At the rev-vdW-DF2 level, an ordered monolayer of the phosphonic acid C11H26NO3P (R-PO(OH)2 → RPO3H* + ½ H2, R = 11-aminoundecyl) on pristine (111) facet of Pt (remark: not checked against measurements; a small difference, which magnifies errors; at one density or more, includes a rearrangement of the surface) shows a grafting energy per additional molecule between grafting densities of 4.28 and 5.00 nm⁻² (negative = favourable) of -1.7 eV.
At the optB88-vdW on rev-vdW-DF2 geometries level, an ordered monolayer of the phosphonic acid C6H7O3P (R-PO(OH)2 → RPO3H* + ½ H2, R = phenyl) on bare θ-TaN(0001), ending in Ta (remark: not checked against measurements; the uncoated surface has a lower, rebuilt form; a small difference, which magnifies errors; at one density or more, not every molecule is bonded to the surface; at one density or more, a ring has leant over, and binds through its carbons; at one density or more, a proton has passed between the heads, so the equation gives their average form; at one density or more, a packing that reacted further is lower, so the layer may not last) shows a grafting energy per additional molecule between grafting densities of 3.36 and 3.84 nm⁻² (negative = favourable) of -6.5 eV.
At the rev-vdW-DF2 level, an ordered monolayer of the alkyne C12H5F17 (R-C≡CH → RCC* + ½ H2, R = 1H,1H,2H,2H-perfluorodecyl) on pristine (0001) facet of Co (remark: not checked against measurements; a small difference, which magnifies errors) shows a grafting energy per additional molecule between grafting densities of 2.72 and 3.17 nm⁻² (negative = favourable) of -2.8 eV and a grafting energy per additional molecule between grafting densities of 3.17 and 3.81 nm⁻² (negative = favourable) of -2.4 eV.
At the r2SCAN+rVV10 on rev-vdW-DF2 geometries level, an ordered monolayer of the alcohol C4H10O (R-OH → RO* + H*, R = butyl, H* on a surface anion) on bare GaN(10-10) (remark: not checked against measurements; a small difference, which magnifies errors) shows a grafting energy per additional molecule between grafting densities of 2.43 and 3.04 nm⁻² (negative = favourable) of -3.7 eV and a grafting energy per additional molecule between grafting densities of 3.04 and 4.06 nm⁻² (negative = favourable) of -2.5 eV.
According to BEEF-vdW on rev-vdW-DF2 geometries, an ordered monolayer of the carboxylic acid C19H38O2 (R-COOH → RCOO* + ½ H2, R = octadecyl) on clean RuAl(110) (remark: not checked against measurements; r2SCAN+rVV10's magnetism here may be an artefact; a small difference, which magnifies errors) has a grafting energy per additional molecule between grafting densities of 3.19 and 3.99 nm⁻² (negative = favourable) of -3.1 eV and a grafting energy per additional molecule between grafting densities of 3.99 and 5.32 nm⁻² (negative = favourable) of -1.4 eV.
At the BEEF-vdW on rev-vdW-DF2 geometries level, an ordered monolayer of the thiol C11H24OS (R-SH → RS* + ½ H2, R = 11-hydroxyundecyl) on pristine (111) facet of Ni (remark: not checked against measurements; a small difference, which magnifies errors) shows a grafting energy per additional molecule between grafting densities of 3.85 and 4.81 nm⁻² (negative = favourable) of -2.6 eV and a grafting energy per additional molecule between grafting densities of 4.81 and 5.50 nm⁻² (negative = favourable) of -1.9 eV.
At the r2SCAN+rVV10 on rev-vdW-DF2 geometries level, an ordered monolayer of the amine C10H6F17N (R-NH2 → RNH2*, R = 1H,1H,2H,2H-perfluorodecyl) on clean alpha-Al2O3 (1-102) (remark: not checked against measurements; a small difference, which magnifies errors) shows a grafting energy per additional molecule between grafting densities of 2.05 and 2.74 nm⁻² (negative = favourable) of -2.3 eV and a grafting energy per additional molecule between grafting densities of 2.74 and 3.08 nm⁻² (negative = favourable) of -2.8 eV.
According to optB88-vdW on rev-vdW-DF2 geometries, an ordered monolayer of the phosphonic acid C4H11O3P (R-PO(OH)2 → RPO3H* + H*, R = butyl, H* on a surface anion) on bare GeO2(110) in the rutile structure (remark: not checked against measurements; sensitive to the slab's thickness; a small difference, which magnifies errors; at one density or more, not every molecule is bonded to the surface; at one density or more, protons moved, so the layer isn't quite the equation's product; at one density or more, a proton has passed between the heads, so the equation gives their average form) has a grafting energy per additional molecule between grafting densities of 3.74 and 4.20 nm⁻² (negative = favourable) of -1.8 eV.
At the rev-vdW-DF2 level, an ordered monolayer of the phosphonic acid C18H39O3P (R-PO(OH)2 → RPO3H* + ½ H2, R = octadecyl) on bare Ir(111) (remark: not checked against measurements; a thicker slab probably binds a little more strongly; a small difference, which magnifies errors; at one density or more, a proton has passed between the heads, so the equation gives their average form) shows a grafting energy per additional molecule between grafting densities of 3.93 and 4.49 nm⁻² (negative = favourable) of -1.8 eV and a grafting energy per additional molecule between grafting densities of 4.49 and 5.24 nm⁻² (negative = favourable) of -2.3 eV.
According to r2SCAN+rVV10 on rev-vdW-DF2 geometries, an ordered monolayer of the carboxylic acid C13H26O2 (R-COOH → RCOO* + H*, R = dodecyl, H* on a surface anion) on bare monoclinic ZrO2(001) (remark: not checked against measurements; the surface may rebuild to a lower form; a small difference, which magnifies errors; at one density or more, includes a rearrangement of the surface) has a grafting energy per additional molecule between grafting densities of 2.48 and 3.73 nm⁻² (negative = favourable) of -3.3 eV.
According to BEEF-vdW on rev-vdW-DF2 geometries, an ordered monolayer of the amine C18H39N (R-NH2 → RNH2*, R = octadecyl) on clean wurtzite ZnO(10-10) (remark: not checked against measurements; a small difference, which magnifies errors) has a grafting energy per additional molecule between grafting densities of 2.98 and 3.98 nm⁻² (negative = favourable) of -2.1 eV and a grafting energy per additional molecule between grafting densities of 3.98 and 4.47 nm⁻² (negative = favourable) of -1.1 eV.
At the rev-vdW-DF2 level, an ordered monolayer of the amine C12H27N (R-NH2 → RNH2*, R = dodecyl) on bare WC(0001), ending in W (remark: not checked against measurements; a small difference, which magnifies errors) shows a grafting energy per additional molecule between grafting densities of 3.90 and 4.55 nm⁻² (negative = favourable) of -2.0 eV and a grafting energy per additional molecule between grafting densities of 4.55 and 5.47 nm⁻² (negative = favourable) of -1.3 eV.